First-principles data

a-InGaZnO4, Zn atom (bonded to 4 O; 3.32 Å from the defect) at interstitial H (charge -1; as H on metal; nearest metals Zn at 1.7 Å, Zn at 1.7 Å, Zn at 2.6 Å, Zn at 2.8 Å and Zn at 3.3 Å) by r2SCAN meta-GGA (remark: not checked against measurements; a learned potential made the glass; usually not the lowest form at this charge; includes a lasting rearrangement of the glass; without the cell's charged background, about 0.2 eV higher per unit of positive charge; with the core hole its sign may differ) => initial-state ΔBE(Zn 1s) vs. the Zn mean in the defect-free film 0.08 eV, initial-state ΔBE(Zn 1s) vs. the same atom without the defect 0.00 eV